r²SCAN run on Al5 Pt11 (space group P2/m, No. 10), neutral Al monovacancy (next to 2 Al and 10 Pt), supercell of 32 atoms finished: DOS within ~0.4 eV of EF = 0.440 states/eV per atom
r²SCAN run on Ir1 Te2 Zr6 (space group P-62m, No. 189) finished: DOS within ~0.4 eV of EF = 0.631 states/eV per atom
HSEsol run on Au1 Ba1 Ga1 (space group P213, No. 198) finished: DOS within ~0.4 eV of EF = 0.304 states/eV per atom
r²SCAN run on Cu7 Ni2 (space group P-62m, No. 189) finished: DOS within ~0.4 eV of EF = 0.632 states/eV per atom